Within r2SCAN+rVV10, trigonal CoC (cobalt carbide) (P3̄m1) (remark: the magnetic order is undecided) is found to have a net magnetization of 0.9 Bohr magnetons per atom. Within hybrid DFT (HSE06), orthorhombic VO (vanadium oxide) (Cmcm) is found to have a net magnetization of 0.0 Bohr magnetons per atom. Within DFT (r2SCAN), hexagonal Nb-Cu compound Nb₄Cu₃ (P6/mmm) is found to have a net magnetization of 0.0 Bohr magnetons per atom. cubic Hg₃(BH₄)₂Te₂ (I2₁3) was studied in r2SCAN+rVV10, where its net magnetization equals 0.0 Bohr magnetons per atom. Within DFT (r2SCAN), orthorhombic Lu-Mg-Co compound LuMgCo₂ (Pmma) is found to have a net magnetization of 0.8 Bohr magnetons per atom. orthorhombic Ti-Ru-Cu compound Ti₄Ru₃Cu₃ (Pmma) was studied in DFT (r2SCAN), where its net magnetization equals 0.0 Bohr magnetons per atom. Within DFT (r2SCAN), cubic Li-Hf-Pt-Ga compound LiHfPtGa (F4̄3m) is found to have a net magnetization of 0.0 Bohr magnetons per atom. Within r2SCAN+rVV10, LiBiO2 (P4mm) is found to have a net magnetization of 0.0 Bohr magnetons per atom.